Computed values

formula & system & method & remark & energy of removal at the most favourable site found, using surface ligands where any are needed [eV] \\
\hline
initially unpassivated 4H-SiC(11-20) with 22.4 nm⁻² adsorbed F & removal of one surface atom as CF4(g), surface area of 1.07 nm² per cell & HSE06//r2SCAN+rVV10 & not checked against measurements; a rebuilt layer, which a real surface needn't reach; an upper bound & 7.79 \\